Simulation summary

HfNb2Se6 (C2/m) was studied in r²SCAN+rVV10, where its unscreened plasma frequency equals 2.33 eV, its root-mean-square Fermi velocity equals 4.13 ×10⁵ m/s, its ρλ equals 39.0 ×10⁻¹⁶ Ω m², its ħω_p,min equals 0.86 eV, its plasma frequency along the direction where it is highest equals 3.13 eV and its resistivity × MFP along the best axis equals 23.8 ×10⁻¹⁶ Ω m².

Within DFT (r2SCAN), LaYIr2B2N2 (P4mm) is found to have an unscreened plasma frequency of 2.92 eV, a root-mean-square Fermi velocity of 4.52 ×10⁵ m/s, a ρλ of 30.1 ×10⁻¹⁶ Ω m², a ħω_p,min of 2.85 eV, a plasma frequency along the direction where it is highest of 2.95 eV and a resistivity × MFP along the best axis of 27.7 ×10⁻¹⁶ Ω m².